[r2SCAN ΔSCF on r2SCAN+rVV10 geometries] θ-TaN(0001), with a full layer of NH in the places of the next N, Ta atom (in Cl3H2NTa; bonded to N and 3 Cl, and to N of the surface) of the adsorbed product of the step N-TaCl4* + NH2 → N-TaCl3(NH2)* + Cl (earlier: TaCl5 binds at N-H and loses Cl as HCl), coverage 1.12 per nm² (remark: its lab check passed, but had no case like this; an idealized termination; the slab is probably too thin, so it may be 0.4 eV off; its calibration, in a metal, may not carry over; the product may have lower forms; less sure for a transition metal in a compound): Ta 4f7/2 binding energy (referenced to the Fermi level, calibrated to one measured line) = 24.70 eV
[PBEsol ΔSCF on r2SCAN+rVV10 geometries] bare Ta(110), surface Ta atom (bonded to H and 10 Ta; level with the adsorbate-free surface's top heavy atom; one of 3 alike) beside reacted AsH3 (split into As (on Ta) and 3 × H (on Ta)), coverage 0.81 per nm² (remark: its lab check passed, but had no case like this; other products may be lower): Ta 4f7/2 binding energy (referenced to the Fermi level, calibrated to one measured line) = 21.84 eV, Ta 4f7/2 BE shift from the substrate signal = 0.28 eV